DFT results

Within r2SCAN on HSE06 geometries, Ir on Si's site in β-Si3N4 in P63/m (charge -1, spin 1, about Cs symmetry, nucleus: N with 3 Si at 1.71 to 1.75 Å, 4.51 Å from the atom with the most spin, mean of 2 alike) (remark: the ground state is unsure) is found to have a quadrupole coupling eQVzz/h of ¹⁴N of -2.27 MHz and a net spin on the atom (in its Voronoi cell) of 0.014 electrons.